DFT results

V4Pd (space group Fmmm), (100) surface, 6.1 Å film | DFT-r2SCAN (remark: doubtful) | density of states within about 0.2 eV of the Fermi level: 0.660 states/eV per atom | spin polarisation near the Fermi level: 9.32 % | largest spin moment on one atom: 1.928 μB
cubic Laves phase NbCo2, gallium at the cobalt position (Ga_Co), substituted fraction x = 1/16 | SevenNet-l3i5 (machine-learned potential) | substitution energy: -0.46 eV
Ti5SiCN3 (space group Imm2) | DFT-PBEsol (remark: doubtful: the cell and its end members may not have kept one structure) | energy of mixing from Ti5C2N3 and Ti5Si2N3 in the Immm structure: 184.4 meV/atom
Mn3Fe2Co (space group Cmm2), (010) surface, 5.9 Å film | MACE-MPA-0 (machine-learned potential) | surface energy: 2.37 J/m2